DFT results

At the ωB97X-D3(BJ) level, gaseous Sc(SH)2⁻ (singlet, anion of: bis(sulfanyl)scandium) shows a zero-point vibrational energy of 0.429 eV, a lowest harmonic vibrational frequency of 67 cm-1 and an ω_max (harmonic) of 2498 cm-1.
At the PBE0-D3(BJ)//ωB97X-D3(BJ) level, the gas-phase ion-pair dissociation e⁻ + BBrI → BI⁺ + Br⁻ + e⁻ (remark: not checked against measurements) shows a 0 K thermochemical threshold energy of 9.03 eV.
According to transition-state theory on ωB97M-V//r2SCAN+rVV10, the reaction O-H* + Hf(NMe2)4 → O-Hf(NMe2)3* + HNMe2 (Hf(NMe2)4 = tetrakis(dimethylamido)hafnium) at a full inhibitor layer of methoxytrimethylsilane (bound by SiMe3(OMe) + H* → SiC3H9* + CH4O; 2.5 per nm²) on OH-terminated amorphous HfO2 (6.7 OH nm⁻²) (at a gas pressure of 10 Pa, in a 1.19 nm² simulation cell) (remark: not checked against measurements; a surface atom is drawn up, over an unknown barrier; one patch of a glass that a learned potential made; the top may be a constrained point on the way into the layer; with estimated vibrations) has a lg(r_net / s⁻¹) per site, competing pathways excluded, T = 150 °C of -13.3, a lg(r_net / s⁻¹) per site, competing pathways excluded, T = 250 °C of -11.8 and a lg(r_net / s⁻¹) per site, competing pathways excluded, T = 350 °C of -10.8.
At the harmonic transition-state theory on r2SCAN+rVV10//rev-vdW-DF2 level, the reaction SiH3OC(CH3)(CHC(CH3)(O))* → SiH2OC(CH3)(CHC(CH3)(O))* + H* on Si-terminated NiSi2(111) (remark: the same calculation in rev-vdW-DF2 missed its lab check on barriers) shows a log10 of the backward rate constant in site⁻¹ s⁻¹ at 300 °C and unit coverages of -0.4 and a log10 of the reactive sticking coefficient at 300 °C of 0.0.
According to DFT-r2SCAN, the Si vacancy at the Lomer dislocation in cubic Si (silicon) (space group Fd-3m) (Burgers vector 1/2⟨110⟩, line along ⟨110⟩, glide plane (001), core structure: 5/7 ring, one defect per 15.4 Å of line) (remark: this method missed its lab check; the crystal between the cell's cores is strongly sheared) has a dislocation binding energy for a Fermi level 0.21 eV above the valence band maximum, positive if attractive of 2.09 eV and a dislocation binding energy for a Fermi level 0.54 eV above the valence band maximum, positive if attractive of 2.09 eV.
According to DFT-r2SCAN, W substituting for Sn (W_{Sn}) in rutile tin dioxide (in the q = +2 charge state) (remark: such values missed their lab check, which had only other elements) has a ΔEB(Sn 3d) relative to the perfect crystal (initial state, mean of 2 atoms 3.2 Å from the defect centre) of 1.07 eV and a ΔEB(Sn 3d) relative to the perfect crystal (initial state, mean of 3 atoms 3.7 Å from the defect centre) of 0.69 eV.
According to DFT-r2SCAN, Mg substituting for Zn next to an O interstitial (Mg_{Zn}–O_{i}) in monoclinic InGaZnO4 (IGZO) (space group P2/m) (ordered rows of gallium and zinc, defect charge +2) has a Bader charge of one O atom 3.8 Å from the defect center of -1.29 e, a Bader charge of one Ga atom 3.8 Å from the defect center of 1.92 e, a Bader charge of one Zn atom 4.0 Å from the defect center of 1.32 e and a Bader charge of one O atom 4.0 Å from the defect center of -1.29 e.
At the DFT-HSE06 level, tetragonal (P42/nmc) ZrO2 with Mg on 3.12% of the cation sites and Nb on 6.25% of the cation sites (stress-free, one quasi-random Zr29Nb2MgO64 cell) (remark: not checked against measurements) shows an ε∞ (mean) of 4.74.
According to DFT-r2SCAN, a Si interstitial (Si_{i}) in tetragonal Hf2Si (dihafnium silicide) (space group I4/mcm) (remark: not checked against measurements) has an activation volume of migration along the c axis of 2.2 Å^3, a Vineyard attempt frequency along c of 1.6 THz and a modulus of the saddle-point imaginary phonon frequency for c-axis migration of 2.5 THz.
At the ωB97M-V/SMD//B3LYP-D4 level, the aqueous reaction H3PO4 + Ti(NH2)3(NHTi(NH2)3) → Ti(NH2)4 + Ti(NH2)3(OP(O)(OH)2) (1 M in pure H2O, no dissociation, no explicit solvent waters) (remark: checked against only a few measurements) shows a free-energy change ΔG from reactants to products at 25 °C of -118.3 kJ/mol and an electronic reaction energy of -115.8 kJ/mol.
According to DD-PBE0, O at an interstitial site in amorphous In-Ga oxide (In:Ga = 1:1 at. ratio) (at a site where it rests at charge 0 as a peroxide ion, with O bonded to Ga at 1.97 Å, In at 2.23 Å, In at 2.53 Å, and O bonded to Ga at 1.85 Å, In at 2.34 Å) (remark: a learned potential made the glass; not checked against measurements, and a related check on crystals missed; a single hole may be bound too weakly; one site in one model) has a (0/−) acceptor level below the conduction band of 0.76 eV, a (−/2−) double acceptor level below the conduction band of 2.16 eV, a (0/−) acceptor level above the valence band of 2.76 eV and a (−/2−) double acceptor level above the valence band of 1.36 eV.
At the scalar-relativistic Hartree-Fock level, a neutral Na atom interacting with a neutral S atom in vacuum (head-on impact, CM-frame energies, lowest electronic state obtained) (remark: not checked against measurements) shows a turning-point distance for a collision energy of 1000 eV of 0.3732 Å and a turning-point distance for a collision energy of 3000 eV of 0.2288 Å.
At the r2SCAN-D4/SMD//B3LYP-D4 level, Si–N bond cleavage by F⁻ in the silicon nitride cluster model Si(NH2)(OH)2-NHSiH3 in aqueous solution (3 extra explicit H2O, [etchant] = 1 M, associative pathway) (remark: this method missed its lab check; ωB97M-V's Si-N barriers are far below those from measured etch rates) shows an activation free energy at 25 °C (largest rise from the reactants or any earlier minimum) of 54.2 kJ/mol and a log₁₀(k_TST/s⁻¹) per bond (25 °C, [etchant] = 1 M) of 3.3.
According to rev-vdW-DF2, the reaction Mo(cyclo[CCHCHCHCHCH])(C6H6)* → Mo(C6H6)* + cyclo[CCHCHCHCHCH]* on Si-terminated hexagonal MoSi2(10-11) (remark: this method puts whole depositions too far uphill) has an energy of reaction with all species adsorbed separately of -0.73 eV.
At the scalar-relativistic r2SCAN level, an isolated pair of neutral F and Ne atoms (lowest electronic state found, positive if the Ne end is positive) shows a permanent dipole moment (PDM) at R = 0.07 Å of 3.01 D, a permanent dipole moment (PDM) at R = 0.1 Å of 1.32 D, a permanent dipole moment (PDM) at R = 0.125 Å of 2.57 D, a permanent dipole moment (PDM) at R = 0.15 Å of -0.21 D, a permanent dipole moment (PDM) at R = 0.2 Å of -0.41 D and a permanent dipole moment (PDM) at R = 0.25 Å of -0.47 D.
According to scalar-relativistic r2SCAN, a neutral V atom interacting with a neutral Mn atom in vacuum (lowest unrestricted SCF solution located) has a N↑ − N↓ at 0.2 Å separation of 4, a N↑ − N↓ at 0.25 Å separation of 0.00, a N↑ − N↓ at 0.3 Å separation of 0.00, a N↑ − N↓ at 0.35 Å separation of 0.00, a N↑ − N↓ at 0.4 Å separation of 2 and a N↑ − N↓ at 0.45 Å separation of 2.
According to harmonic transition-state theory on RPBE//rev-vdW-DF2, WO2F2(ads) → WO2F(ads) + F(ads) on Si-terminated tetragonal WSi2(112) (remark: the barrier may be too low, as DFT didn't follow the whole path) has a log10 of the rate constant of the forward reaction in s⁻¹ at 200 °C of 7.6, a log10 of the rate constant of the forward reaction in s⁻¹ at 300 °C of 8.4, a log10 of the rate constant of the forward reaction in s⁻¹ at 400 °C of 9.0, a log10 of the backward rate constant in site⁻¹ s⁻¹ at 300 °C and unit coverages of 0.1 and a log10 of the reactive sticking coefficient at 300 °C of 0.0.
According to DFT (LDA), Gd-doped wurtzite AlN with Gd on 8.33% of cation sites ((0001) film, +1% biaxial strain, one Al44Gd4N48 SQS) (remark: the same calculation in r2SCAN+rVV10 missed its lab check) has a k_t² of 12.1 %.
At the PBEsol ΔSCF on r2SCAN+rVV10 geometries level, hydroxylated β-Ga2O3(010), with 5.8 terminal OH and 5.8 bridging OH per nm² (remark: its lab check passed, but had no case like this; its calibration, in a metal, may not carry over) shows a Ga 2p3/2 core ionization energy at an interior site around 6 Å deep (from the vacuum level, calibrated to one experimental peak) of 1122.23 eV.
At the rev-vdW-DF2 level, an ordered monolayer of the thiol C10H5F17S (R-SH → RS* + H*, R = 1H,1H,2H,2H-perfluorodecyl, H* on a surface anion) on bare α-Al2O3(0001) (2.56 molecules per nm², 1 per cell) (remark: this kind of calculation missed its lab check; such tilts were far too large) shows an off-normal tilt of the molecular chains of 54 °.
According to ωB97M-V//ωB97X-D3(BJ), the gas-phase dissociation Ru(Me-amd)(CO) → Ru(Me-amd) + CO (Me-amd: N,N'-dimethylacetamidinato) (remark: not checked against measurements; far from the other functionals; a ground state's spin is unsure) has a bond cleavage energy at 0 K of 2.35 eV.
At the DD-RSH-CAM level, interstitial Ar in C (space group Fd-3m) (remark: the carriers may be the host's own; a lower state may be missing; this method missed its lab check) shows a (2+/+) double donor level above the valence band of 1.08 eV, a (2+/+) double donor level below the conduction band of 4.48 eV, a (+/0) donor level above the valence band of 1.57 eV and a (+/0) donor level below the conduction band of 3.99 eV.
At the ωB97M-V//ωB97X-D3(BJ) level, the gas-phase dissociation InMe2(OtBu)⁺ → InMe(OtBu)⁺ + CH3 (remark: not checked against measurements) shows a fragmentation energy at 0 K of 0.92 eV.
At the LAK + Boltzmann transport with a constant mean free path level, tetragonal Ga16Co3Y4 (space group P4/mmm) (after r2SCAN structural relaxation) (remark: not checked against measurements) shows an orbital magnetoresistance with the field perpendicular to the current (three-axis average, field × mean free path = 100 T nm) of 2.2 %, an orbital magnetoresistance with the field perpendicular to the current (three-axis average, field × mean free path = 1000 T nm) of 73 %, a longitudinal orbital MR (three-axis average, field × mean free path = 100 T nm) of 1.6 % and a longitudinal orbital MR (three-axis average, field × mean free path = 1000 T nm) of 34 %.